DFT results

We ran DFT (r2SCAN) on NiIrGa2 [P4/mmm] and found that its formation energy is -0.34 eV/atom.
We ran DFT (r2SCAN) on CsHf4K3Lu4O16 [C2/m] and found that its shear modulus is 27 GPa and its Young's modulus is 69 GPa.
When As3KO6 [Pa-3] (NSP calculation) is calculated with DFT (r2SCAN), the density is 4.46 g/cm³ and the cohesive energy is 3.97 eV/atom.
When Mg26Se27Si [F-43m] is calculated with HSEsol, the volume is 26.0 Å³/atom.
When the (110) surface of RuIr3Sn8 [Pm-3m] is calculated with DFT (r2SCAN), the surface energy is 1.00 J/m2.
When As6BeSi3Zn2 [C2] is calculated with DD-RSH-CAM with spin-orbit coupling, the calculated band gap is 1.67 eV.
When Bi2I2Y3 [R-3m] is calculated with r2SCAN+D4, the formation energy is -1.31 eV/atom.
We ran DFT (r2SCAN) on the (1 0 1) surface plane of N7P3Sc2 [P-421m] and found that its surface energy is 1.74 J/m2.